DFT results

Q: What does r²SCAN+rVV10 give for CuGaTe2(110) on a CuInTe2(110) substrate?
A: The valence-band offset (CuGaTe2 minus CuInTe2) is 0.06 eV.

Q: What does r²SCAN+rVV10 with HSE06 band edges give for a Mo3B2(100)/AgCu2PS4(110) Schottky contact (remark: this method failed a lab check: a barrier's change between two metals on one substrate)?
A: The Schottky barrier Φ_n is 1.90 eV and the Schottky barrier Φ_p is 0.60 eV.

Task: estimate the r2SCAN result for LaGe on an InGaAs2(001) substrate.
Answer: interface energy -0.42 J/m^2

Task: estimate the dielectric-dependent PBE0 result for a-Si0.9Al0.1O1.19N0.51/GaN (remark: a learned potential made the glass).
Answer: theoretical energy gap of the insulator 7.108 eV